formula; symmetry; case; theory; remark; result
rearranged OH-bearing amorphous SiO2 surface at an adsorbed HCl coverage of 1.4 nm⁻²; -; removal of one surface atom as H2O(g), 1.45 nm^2 surface supercell; rev-vdW-DF2//r2SCAN+rVV10; "not checked against measurements; a rebuilt layer, which a real surface needn't reach; an upper bound; one patch of a glass that a learned potential made"; minimum removal energy over the sites sampled, any ligands coming from the surface 0.86 eV
low-density a-InGaZnO4 (ρ = 5.53 g/cm³); -; "O atom (bonded to 3 Ga; 3.97 Å from the defect) at an O vacancy (charge 0; the missing O was bonded to 1 Ga and 2 Zn; nearest metals Zn at 1.7 Å, Ga at 1.9 Å, Zn at 2.5 Å, Zn at 3.3 Å and Ga at 3.8 Å)"; HSE06 on r2SCAN geometries; "such values missed their lab check; a learned potential made the glass; it may ionize in a larger cell"; C_Q(¹⁷O) 4.66 MHz
elementary step CH3N* + * → CH3* + N* on Ru(10-15); -; -; optB88-vdW//rev-vdW-DF2; the same calculation in rev-vdW-DF2 missed its lab check; activation energy from the adsorbed reactant 1.34 eV
Mo(N(CH3)2)4 adsorbed on Mo(110) precovered with 4.6 H per nm²; -; cell cross-section 1.75 nm^2; rev-vdW-DF2; -; "q_ads (Bader) -0.53 e; Δφ on adsorption -1.35 eV; wavenumber of the stiffest harmonic adsorbate mode 3108 cm^-1"
the reaction Ni(CH2CHCH2)(Cp)* → Ni(Cp)* + CH2CHCH2* on Ni-terminated δ-Ni2Si(100) (axes b < a < c); -; -; rev-vdW-DF2; the saddle is mainly another motion than the bond's breaking; "r(Ni···C) of the scissile bond in the transition structure 2.07 angstrom; TS imaginary mode frequency with a frozen slab (absolute value) 60 cm^-1; net adsorbate charge at the transition state from Bader analysis -0.52 e; ZPE difference between transition state and initial state 0.00 eV"
a free-standing (001) film of 6 cation layers cut from polar orthorhombic (Pca21) HfO2; -; polar axis c, with 3 H2O taken up on each face per 26 Å² cell, faces named by its polarization as cut; HSE06 on r2SCAN+rVV10 geometries; "not checked against measurements; the film left that phase as it relaxed, and what it became depends on the search; some molecules are loosely bound and turn easily; sensitive to the arrangement of H; the k-mesh can miss a band edge"; "surface ionization energy at the positive end of the polarization 7.12 eV; ionization potential (IP) of the negative polar face 8.41 eV; P+ surface electron affinity 1.36 eV; electron affinity E_vac − E_C on the side with negative bound polarization charge 2.66 eV; theoretical E_gap (counting any surface states) 5.75 eV"
3-cation-layer free-standing (0001) slab of hexagonal wurtzite ZnO (P63mc); -; 2×2 surface unit cell, area 36 Å², 2 F⁻ added to the positively charged face and an equal number of H⁺ to the negatively charged face; PBEsol on r2SCAN+rVV10 geometries; "not checked against measurements; sensitive to the arrangement of H"; difference in vacuum energy level, positively poled face minus negatively poled face 1.84 eV
an O vacancy near the interface of amorphous SiO2 on amorphous InGaZnO4; -; 6.4 Å into the amorphous InGaZnO4 from interface 1, total charge 0, reaction: the O vacancy + H2 → 2 H on its cations; HSE06 + transition-state theory with a kT/h prefactor; "one path at one site in one model; not checked against measurements"; "log10 of the ZPE-corrected reverse rate constant in s⁻¹ at 125 °C -3.5; log10 of the ZPE-corrected reverse rate constant in s⁻¹ at 400 °C 3.4"
elementary step CH3NH2* + * → CH2NH2* + H* on W(110); -; -; r2SCAN+rVV10//rev-vdW-DF2; not checked against measurements; reaction energy relative to isolated adsorbed species, without coadsorbate interactions -0.81 eV
OCHNCHCO(ads) on Cu(111); -; -; rev-vdW-DF2; -; "q_ads (Bader) -1.13 e; work function change upon adsorption at one adsorbate per 0.9 nm² -0.23 eV; wavenumber of the stiffest harmonic adsorbate mode 3014 cm^-1"
breaking of the Si-C bond by H2O attack on Si(OH)2F-CH3 (a molecular model of low-k organosilicate) in aqueous media; -; direct mechanism in pure water, no adduct, 3 extra explicit H2O; r2SCAN-D4/SMD//B3LYP-D4; "this method missed its lab check; the change with temperature is unreliable"; "log10 k (Eyring, per bond, k in s⁻¹, 80 °C, pure water) -12.8; log10 k (Eyring, per bond, k in s⁻¹, 160 °C, pure water) -9.8"
gas-phase reaction BCl3(NCMe) → BCl3 + MeCN; -; NCMe: acetonitrile; ωB97M(2)//PBE0-D3(BJ); this method missed its lab check; bond dissociation enthalpy (BDE) at 298 K 30.4 kJ mol⁻¹
wz-GaN:Mg,Si with 16.7% Mg and 16.7% Si as percentages of all cation sites; -; σ = 0, single SQS configuration, Ga32Mg8Si8N48; r2SCAN meta-GGA; not checked against measurements; stiffened longitudinal acoustic velocity along c 8.41 km/s
wurtzite aluminium nitride; -; nitrogen self-interstitial (N_i), charge +1, spin 1, about Cs symmetry, nucleus: Al with 4 N at 1.84 to 1.90 Å, 1.9 Å from the atom with the most spin; DD-PBE0 on HSE06 geometries; -; "²⁷Al quadrupolar coupling constant 13.0 MHz; local spin population from Voronoi analysis 0.028 electrons"
oxygen-vacancy–fluorine complex near the interface of an amorphous Al2O3 film on amorphous SiO2; -; 1.2 Å into the a-Al2O3 from interface 1; HSE06 hybrid DFT; "one site in one model; not checked against measurements"; fluorine binding energy with respect to interstitial F 5.1 Å into amorphous Al2O3 (positive = bound), Fermi level at the conduction-band minimum of amorphous Al2O3 -1.79 eV
hafnium zirconate (HfZrO4); Pc; defect pair of a zirconium vacancy and an interstitial hydrogen atom (V_Zr–H_i), polar orthorhombic phase, Hf and Zr in alternate (001) planes, charge -1, C1 symmetry, local vibrational mode: the 3rd highest of 3, mainly a stretch of O-O; r2SCAN meta-GGA; -; "proportion of the vibrational mode's kinetic energy localised on the oxygen of the defect 0.53; squared amplitude of the normalized mass-weighted eigenvector on one O atom at a distance of 1.48 Å from the defect O 0.47"